Formula, Symmetry, Functional, Formation energy [eV per atom], experimental value
alpha-quartz SiO2, P3121, r2SCAN meta-GGA, -3.02, "formation enthalpy -911 kJ/mol (α quartz, 298.15 K)"
Zr2Zn2Al, Cmmm, r2SCAN meta-GGA, -0.43, -